DFT results

When Zn2CdSe3 (space group I212121) is calculated with Stillinger-Weber (force field), the atomic volume is 23 Å³/atom.